Compound & Space group & Case & Functional & Remark & Formation energy [eV] \\
\hline
La3P2S & P-3m1 & neutral P-on-S antisite, 54-atom cell, from the pure elements & LDA & doubtful: it includes the strain energy of another functional's geometry & 1.51 \\
HfZrNb$_2$N$_4$ & P3m1 & neutral vacant Hf site, 32-atom supercell, referenced to the pure elements & r2SCAN+SOC & - & 2.86 \\
Cs$_2$MgPb & Cmcm & neutral vacant Cs site, 32-atom supercell, referenced to the pure elements & r2SCAN+rVV10 & - & 1.37 \\
Ga$_2$AlNP$_2$ & Cm & neutral Ga on the Al site (next to 1 N), 36-atom supercell, referenced to the pure elements & r²SCAN & - & 0.48 \\
In9Sn2Bi & P4/mmm & neutral Sn-on-In antisite (site 2 of 4), 24-atom cell, from the pure elements & PET-OMat-S (machine-learned potential) & doubtful: it relaxed to a cell whose proportions differ from the given one's by over 8% & 0.00 \\
In$_2$Al$_3$P$_2$As$_3$ & Imm2 & neutral As on the P site (next to 4 Al), 30-atom supercell, referenced to the pure elements & PBEsol & - & 0.19 \\
Zr8Ge2C3N3 & P-3m1 & neutral Zr vacancy (next to 6 N), 48-atom cell, from the pure elements & HSE06 & doubtful: it includes the strain energy of another functional's geometry & 3.44 \\
CoFe & P4mm & neutral vacant Co site (site 3 of 4), supercell size: 32 atoms, chemical potential limit: Co-rich & PBEsol & - & 1.72 \\
Mg2HgZnTe4 & Pm & neutral Te vacancy (next to 1 Hg and 3 Mg), 32-atom cell, from the pure elements & r2SCAN-L & doubtful: it includes the strain energy of another functional's geometry & 2.04 \\
Sr2Zn2Sb2O & P63/mmc & neutral Sr interstitial, 42-atom cell, from the pure elements & HSE06 & doubtful: it includes the strain energy of another functional's geometry & 2.48 \\
ScAgZrS$_4$ & Imma & neutral vacant S site (next to 1 Ag, 1 Sc and 2 Zr), 28-atom supercell, referenced to the pure elements & HSE06 & doubtful: it includes the strain energy of another functional's geometry & 3.43 \\
B$_6$As$_5$Sb & Pm & neutral vacant As site (site 4 of 5), 48-atom supercell, referenced to the pure elements & PET-OMat-S (machine-learned potential) & - & 5.74 \\
Na$_4$Ag$_2$SbBi & Amm2 & neutral vacant Ag site, 32-atom supercell, referenced to the pure elements & r2SCAN+rVV10+SOC & doubtful: it includes the strain energy of another functional's geometry & 0.74 \\
InGaAl2P4 & Pmm2 & neutral In-on-Ga antisite, 64-atom cell, from the pure elements & HSE06 & doubtful: it includes the strain energy of another functional's geometry & 0.46 \\
KInH & R-3m & neutral K vacancy, 24-atom cell, from the pure elements & PBEsol & - & 1.03 \\
Ba$_2$Bi$_2$O$_2$Te$_3$ & C2/m & neutral vacant Ba site, 27-atom supercell, referenced to the pure elements & PBEsol & - & 6.60 \\
digallium pentatelluride & C2/m & neutral Te on the Ga site, supercell size: 35 atoms, chemical potential limit: Te-rich & BEEF-vdW & doubtful: it includes the strain energy of another functional's geometry & 1.19 \\
ScAgTe$_2$ & P2/m & neutral Ag on the Te site (site 2 of 2), 32-atom supercell, referenced to the pure elements & HSE06 & doubtful: it includes the strain energy of another functional's geometry & 2.80 \\
Ti$_4$ZnInO$_2$ & P$\bar{6}$m2 & neutral Ti on the In site, 32-atom supercell, referenced to the pure elements & r²SCAN & - & -0.67 \\
Zr$_2$NiAsP & P6$_3$/mmc & neutral P on the As site, 30-atom supercell, referenced to the pure elements & HSE06 & doubtful: it includes the strain energy of another functional's geometry & -0.55 \\
Ba$_2$Au$_3$Sn$_4$Bi & P$\bar{4}$m2 & neutral vacant Ba site, 30-atom supercell, referenced to the pure elements & r²SCAN & - & 2.45 \\
In$_4$Ga$_3$P$_2$As$_5$ & R3m & neutral vacant In site (site 2 of 4), 42-atom supercell, referenced to the pure elements & mBEEF & doubtful: it includes the strain energy of another functional's geometry & 3.43 \\
Ti$_2$NbRh$_3$ & P4/mmm & neutral vacant Rh site (14-fold site), 24-atom supercell, referenced to the pure elements & r²SCAN & - & 2.23 \\
Cd2HgTe3 & Cm & neutral Te vacancy (site 1 of 6), 36-atom cell, from the pure elements & r²SCAN & - & 2.74 \\